Computed values

compound	symmetry	theory	remark	magnetic moment per atom [μ_B/atom]
Li2Ti3Pd2AuAl3	#44	B3LYP	-	0.00
Ru2Be3Ge	#123	GGA-PBEsol	-	0.00
N-phase NaNbO3	-	r2SCANh	-	0.00
Cs4SnBr6	#167	r²SCAN	-	0.00
Ba2BiHgO6	#225	r²SCAN	-	0.00
Al2CS	I-42d	HSE	-	0.00
CaTiTa3V2Co2Ru4Sb7	#160	GGA-PBEsol	-	0.00
ScMn4Co8Ga3	Pm-3m	r²SCAN	-	1.22
CdNi2O4	#166	r²SCAN	the magnetic order is undecided	0.00
Au3Ga	Cmce	r²SCAN	-	0.00
NaAgIn2Se4	#166	r²SCAN	-	0.00
GaTh3N5	#130	r2SCANh	-	0.00
Ti2Nb2C3Cl2	#160	vdW-DF3-opt2	-	0.00
Ca4Nb2O9	#158	r²SCAN	-	0.00
Cs2Hg2CdGeTe6	#15	r2SCAN+rVV10	-	0.00
Y5C18P4	#150	r2SCAN+rVV10	-	0.00
Au2SbAsTe2	#4	r2SCAN+rVV10	-	0.00
ZrSn2O6	#136	r²SCAN	-	0.00
BaMg(TeO3)2	#62	r²SCAN	-	0.00
Ir2B	#194	r²SCAN	-	0.00
NaBeB3O6	#33	r²SCAN	-	0.00
NaBaMgGaS4	#82	r²SCAN	-	0.00
HfFe	Pm-3m	r²SCAN	-	0.00
Cd2ZnBr6	#162	r²SCAN	-	0.00